crystal  case  functional  remark  lowest-energy charge state with the Fermi level at the In0.5Ga0.5As valence band edge [e]  lowest-energy charge state with the Fermi level at the In0.5Ga0.5As CBM [e]
As on Ga's site with added H near the interface of Al2O3 on cation-terminated In0.5Ga0.5As(001)  0.6 Å into the In0.5Ga0.5As from interface 1, the upper cation-terminated (001) face of In0.5Ga0.5As against Al2O3  HISS  one site in one model; shallow levels aren't counted; the passivant doesn't stay bonded at the defect; includes a wider rearrangement of the stack  3  1
a P vacancy near the interface of pseudomorphic In0.5Ga0.5As on InP(001)  2.3 Å into the InP from interface 1  TASK  one site in one model; shallow levels aren't counted  1  -1